First-principles data

Formula  Space group  System  experiment  Method  Result
CPbZr3  Cmcm  with the lattice vectors of Zr3GaC  -  GGA-PBEsol  D(E) averaged from about 0.2 eV below to about 0.2 eV above E_F 0.511 states/eV per atom
ZnS  P3m1  -2.4% biaxial strain in the (11-20) plane  unstrained ZnS (zinc blende, F-43m): band gap = 3.7 eV  SCAN0  calculated min. direct gap 4.403 eV
ZrS2O6  P-3m1  -  -  GW (G0W0 from r2SCAN)  calculated band gap 5.99 eV
lithium oxide (Li2O)  Pnma  -0.75% uniaxial deformation along [001]  -  r2SCAN0  calculated min. direct gap 8.999 eV
Sn3Ge2Si3  P3m1  at 3 GPa  -  r²SCAN  D(E) averaged from about 0.2 eV below to about 0.2 eV above E_F 0.153 states/eV per atom
TaNb10  C2/m  +1.5% biaxial strain in the (001) plane, other dimensions held  -  PET-OMat-S (machine-learned potential)  E_strained − E_unstrained 9.279 meV per atom; average in-plane stress (σ_xx + σ_yy)/2 (tensile > 0) 5.087 GPa
Co2Ge3Hf3V  Amm2  -  -  rSCAN  calculated band gap 0.00 eV
BaLi2Nb2O7  I4/mmm  -  -  HSE  calculated band gap 2.99 eV
NiSn8  P-62m  -  -  SG4  volume per atom 24.3 A^3/atom
BiCaCu  F-43m  -  -  SOGGA  polycrystalline shear wave velocity 2.190 km/s; Debye temperature Θ_D from the average sound velocity 252.4 K
Au2CaIn2Sr  P-3m1  -  -  HSE  calculated band gap 0.00 eV
Co2AgCuAl6  P3m1  -  -  HSE  D(E) averaged from about 0.2 eV below to about 0.2 eV above E_F 0.252 states/eV per atom
AlBiO3  R3c  with the lattice vectors of BiFeO3  -  r2SCAN+rVV10  calculated band gap 3.16 eV
At2Ge  P63mc  -  -  HSE  calculated min. direct gap 1.818 eV; reciprocal of the direction-averaged inverse hole effective mass 1.062 m_e
S2Se4TaW2  P3m1  -  -  r2SCAN+rVV10  mass density 8.432 g/cc; nearest-neighbor distance averaged over all atoms 2.506 angstrom; unit-cell edge length a 3.357 angstrom; length of lattice vector c 18.74 angstrom; ⟨d_NN⟩ (W site, 6-fold coordination) 2.521 angstrom
Si3Ti2W  Amm2  -  -  RPA@r2SCAN  heat of formation -0.28 eV per atom